Calculated properties

compound; space group; system; theory; remark; formation energy E_f [eV]
SrHOI; C2/m; neutral H vacancy, 32-atom cell, from the pure elements; SevenNet-l3i5 (machine-learned potential); -; 1.77
Al4NiRhIr2; P4mm; neutral point defect Vac_Al (next to 6 Al, 4 Ir and 4 Ni), 32-atom supercell, referenced to the pure elements; TM; doubtful: it includes the strain energy of another functional's geometry; 2.60
MoW2Ta; F-43m; neutral point defect Vac_Mo, 32-atom supercell, referenced to the pure elements; GGA-PBEsol; -; 3.83
Ta13W3; Amm2; neutral Ta vacancy (site 2 of 7), 32-atom cell, Ta-rich; r²SCAN+D3(BJ)-ATM; doubtful: it includes the strain energy of another functional's geometry; 3.44
MgAu5Cu4; P4/mmm; neutral Cu-on-Mg antisite, 40-atom cell, from the pure elements; GGA-PBEsol; -; 1.13
AlIrFeNb; F-43m; neutral point defect Ir_Nb, 32-atom supercell, referenced to the pure elements; SevenNet-l3i5 (machine-learned potential); -; 1.47
GaSc3O; Pm-3m; neutral point defect Ga_Sc, 40-atom supercell, referenced to the pure elements; GGA-PBEsol; -; 2.11
MgScCu4; F-43m; neutral Mg vacancy, 48-atom cell, from the pure elements; HSE06 hybrid DFT; doubtful: it includes the strain energy of another functional's geometry; 1.81
Bi6AuPd; R-3; neutral point defect Bi_Au, 32-atom supercell, referenced to the pure elements; r2SCAN meta-GGA; doubtful; 0.73
Ti5Si3O; P6_3/mcm; neutral point defect Vac_Si, 36-atom supercell, referenced to the pure elements; OFR2; doubtful: it includes the strain energy of another functional's geometry; 3.38
AgCs2Cl3; Pnma; neutral point defect Vac_Cl (site 1 of 3), 48-atom supercell, referenced to the pure elements; BEEF-vdW; doubtful: it includes the strain energy of another functional's geometry; 3.58
Cu2NiBa; R3m; neutral point defect Vac_Ni, 32-atom supercell, referenced to the pure elements; GGA-PBEsol; -; 0.68
SnTi3; Pm-3n; neutral point defect Ti_Sn, 32-atom cell, Sn-rich growth conditions; r2SCAN meta-GGA; -; 1.69
Al5NiLa3; P31m; neutral point defect Ni_Al (9-fold site), 27-atom supercell, referenced to the pure elements; HSE06 hybrid DFT; doubtful: it includes the strain energy of another functional's geometry; 0.24
Hg3Zn5S8; Pm; neutral Hg vacancy (site 3 of 3), 32-atom cell, from the pure elements; r2SCAN meta-GGA; -; 2.69
ZnCd5STe5; Pmm2; neutral point defect Vac_Cd (site 3 of 5), 24-atom supercell, referenced to the pure elements; HSE06 hybrid DFT; -; 2.73
GaIn3P2As2; Fmm2; neutral point defect Ga_i, 32-atom supercell, referenced to the pure elements; SevenNet-l3i5 (machine-learned potential); -; 1.88
Ga2AuZr; P4/mmm; neutral point defect Vac_Au, 32-atom supercell, referenced to the pure elements; PET-OMat-S (machine-learned potential); -; 1.37
CuNiYLa; Amm2; neutral point defect Vac_Y, 24-atom supercell, referenced to the pure elements; r2SCAN meta-GGA; -; 2.39
Zn5MnHf6; Immm; neutral point defect Hf_Zn (next to 8 Hf), 24-atom supercell, referenced to the pure elements; PET-OMat-S (machine-learned potential); -; 1.44
Sc2ZrAl6; P6/mmm; neutral Al-on-Zr antisite, 54-atom cell, from the pure elements; r2SCAN meta-GGA; -; 1.75
Zn2CdTe3; Cmc21; neutral Cd-on-Zn antisite, 36-atom cell, from the pure elements; GGA-PBEsol; -; 0.12
V5W11; P4/mmm; neutral W vacancy (site 4 of 4), 32-atom cell, V-rich; PET-OMAD-S (machine-learned potential); -; 3.59
Al6RhIr3; P3m1; neutral point defect Vac_Al (site 5 of 6), 30-atom supercell, referenced to the pure elements; SCAN; doubtful: it includes the strain energy of another functional's geometry; 3.93